Calculations on AlZnAg [P3m1] with r2SCAN meta-GGA yield a volume expansion upon Li insertion of 32.7 %, an average open-circuit voltage (OCV) for Li insertion of 0.24 V, an average binding energy Eb of Li inserted into the lattice voids of 0.24 eV, a number of Li atoms inserted per formula unit of 1 and a decomposition energy after filling with lithium (negative if stable) of 126 meV per atom.
Calculations on Y3VO6 [R-3] with r2SCAN+U yield a volume expansion upon Li insertion of 1.7 %, an average open-circuit voltage (OCV) for Li insertion of 0.02 V, a decomposition energy after filling with lithium (negative if stable) of 80 meV per atom, a number of Li atoms inserted per formula unit of 0.5 and an average binding energy Eb of Li inserted into the lattice voids of 0.02 eV.